Within harmonic transition-state theory on RPBE//rev-vdW-DF2, the loss of one H atom from adsorbed CH₃CH(CH₃)OH to the Ru(0001) surface, leaving CH₃C(CH₃)OH* and H*, at a CH₂CHCHCH₂ precoverage of 2.0 per nm² (periodic surface cell of 1.02 square nanometres) (remark: any barrier to entering the layer is left out; may be too fast, as any rise to the separated fragments isn't counted) is found to have a log10 of the reactive sticking coefficient at 300 °C, neglecting site blocking by the layer of -17.8. the reaction CO* → C* + O* on Mo(110) precovered with 2.3 acac per nm² (1.75 nm² cell, acac: acetylacetonate) was studied in harmonic transition-state theory on RPBE//rev-vdW-DF2 (remark: the layer has a lower arrangement that the search missed; any barrier to entering the layer is left out), where its log10 of the reactive sticking coefficient at 300 °C, neglecting site blocking by the layer equals -1.1. HCHO* → HCO* + H* on Ir(111) with 2.5 Me-amd per nm² (1.61 nm² cell, Me-amd: N,N'-dimethylacetamidinate) was studied in harmonic transition-state theory on r²SCAN+rVV10//rev-vdW-DF2 (remark: the same calculation in rev-vdW-DF2 missed its lab check on clean surfaces' barriers; any barrier to entering the layer is left out), where its log10 of the reactive sticking coefficient at 300 °C, neglecting site blocking by the layer equals 0.0.